With r2SCAN+rVV10, we obtain for Y6C2I7 (C2/m, #12) an atomic volume of 29.3 Å³ per atom. Calculations on magnesium tungsten oxide (MgWO4) (P-1, #2) with DFT-r2SCAN yield a net magnetization of 0.00 μ_B/atom. Calculations on SrRh2Bi2 (I4/mmm, #139) with DFT-r2SCAN (remark: the magnetic order is undecided) yield a net magnetization of 0.19 μ_B/atom. With PET-OMAD, quasi-harmonic to first order (on a structure that the potential relaxed and DFT didn't), we obtain for HfTi2O3 (P-62m, #189) an average linear thermal expansion coefficient at 300 K (machine-learning potential) of 7.1 10⁻⁶/K, an average linear CTE (300–1000 K, MLIP) of 8.7 10⁻⁶/K, a MLIP-predicted mode-averaged Gruneisen parameter at T = 300 K of 1.43, an αa(300 K) from a machine-learned interatomic potential of 4.0 10⁻⁶/K, an αb (300 K, MLIP) of 4.0 10⁻⁶/K and a MLIP-predicted c-axis CTE at 300 K of 13.4 10⁻⁶/K. With r2SCAN+rVV10, we obtain for ZnC2H6 (Pnnm, #58) an atomic volume of 9.4 Å³ per atom. Calculations on antifluorite disodium oxide with the Bethe-Salpeter equation (on r2SCAN's bands) yield a Bethe-Salpeter binding energy Eb of the first singlet exciton of 0.657 eV, an energy of the first bright exciton relative to the lowest singlet exciton of 0.000 meV, an E(first non-dark singlet) − E(S1) of 0.000 meV, a total oscillator strength of the lowest bright exciton of 3.95 per nm³, a f_osc (first bright exciton, optimal polarization) of 4.0 per nm³ and an exciton singlet–triplet splitting of 99.8 meV. Calculations on ScZr2Ga (P4/mmm, #123) with PET-OMat yield a temperature derivative of pressure at constant volume and 300 K from a machine-learned interatomic potential of 2.64 MPa/K. With PBEsol, at 300 K with vibrations, we obtain for Hf6Al7 (R-3m) a mean atomic volume at T = 300 K from the PBEsol functional with lattice vibrations of 18.06 Å³ per atom. Calculations on GeIBr (Pmmn, #59) with r2SCAN+D4 yield an energy above the convex hull of competing phases of 47 meV atom⁻¹. With DFT-r2SCAN, we obtain for HfNiRh6 (P4/mmm) a net magnetization of 0.23 μ_B/atom. Calculations on CaB3C4N (Pmm2, #25) (carriers: electrons) with HSE06 with spin-orbit coupling where it matters yield an electron effective mass of 0.43 m_e. Calculations on BaNb4O6 (P4/mmm, #123) with DFT-r2SCAN yield a crystal density of 6.96 g/cm³, an energy above the convex hull of competing phases of -3 meV atom⁻¹, a cohesive energy of the solid of 6.74 eV per atom and a D(EF) of 0.21 per eV per atom. With DFT-r2SCAN, we obtain for HfTcN (P4/nmm) a calculated band gap Eg of 0.00 eV. Calculations on Tl2SeO3 (Cc) with r2SCAN, averaged at 300 K yield a mean hole effective mass mh* of 2.48 m_e. Calculations on Ni2RhSb (P4/mmm, #123) with DFT-PBE yield a crystal density of 10.21 g/cm³, an energy above the convex hull of competing phases of 50 meV atom⁻¹, a cohesive energy of the solid of 4.67 eV per atom and a D(EF) of 0.54 per eV per atom. With optB86b-vdW, we obtain for palladium phosphide sulfide (PdPS) (Pbcn, #60) an energy barrier for interlayer sliding of 7.82 meV Å⁻² and a sliding barrier ΔE_slide (larger value if there are two inequivalent gaps) of 7.82 meV Å⁻². Calculations on CsNi2P2 (I4/mmm, #139) with DFT-PBEsol yield a bulk resistivity at room temperature of 27.3 uOhm cm. Calculations on δ-Y2S3 (P21/m) with DFT-r2SCAN yield an electron effective mass of 0.82 m_e. With DFT-PBE, we obtain for VTc4FeGe2 (P4/mmm, #123) an atomic volume of 13.8 Å³ per atom. Calculations on Ba2Au2GeSi (P-6m2, #187) with isotropic Eliashberg theory in PBEsol yield a Tc (isotropic Migdal–Eliashberg) of 4.7 K. With DFT-r2SCAN, we obtain for CuAu2Zn (Fm-3m, #225) a hyperbolic bandwidth of 0.00 eV, a CIE 1976 a,b chroma of 31, a CIELAB lightness of 92, a color coordinate a* of 3, a CIELAB yellow-blue coordinate b* of 31 and a smallest eigenvalue of the plasma frequency tensor of 9.43 eV. Calculations on CaW2Al4 (I4/mmm, #139) with DFT-r2SCAN yield an E_form of -0.20 eV per atom. With r2SCAN with independent particles and HSE06's gap, where absorption reaches 1 per μm, we obtain for SnBrF (P4/nmm) (remark: by direct transitions alone, 1.21 eV above the indirect gap) a threshold energy hν for an absorption coefficient of 1 per micron of 3.95 eV. With DFT-HSE06, we obtain for Sb3S4Cl (P21) a calculated band gap Eg of 1.79 eV.